bare (0001)-oriented cobalt surface, surface Co atom (bonded to 9 Co, and to Cl and W of the adsorbate; 0.1 Å above the adsorbate-free surface's top heavy atom; one of 2 alike) beside reacted WOCl4 (split into Cl3OW (on Co) and Cl (on Co)), surface coverage 1.19 nm⁻² by r²SCAN+rVV10 (remark: other products may be lower) -> shortest Co-Co bond distance 2.41 Å, Co-Co bond length (max) 2.53 Å, Co–Cl(ads) bond length 2.38 Å, Co–W(ads) bond length 3.16 Å